DFT results

G-phase Zr6Co16Ge7 by r2SCAN -> bulk modulus B0 175 GPa
FeNi7N (space group Pmma) by r2SCAN -> shear modulus 83 GPa, Young's modulus E 220 GPa
CsTbHgSe3 (space group Cmcm, no. 63) by r2SCAN+rVV10 (remark: 4f moments left out) -> net magnetization 0.00 Bohr magnetons per atom
KTmZrSe4 (space group P2_1/c, no. 14) by r2SCAN+rVV10 (remark: 4f moments left out) -> net magnetization 0.00 Bohr magnetons per atom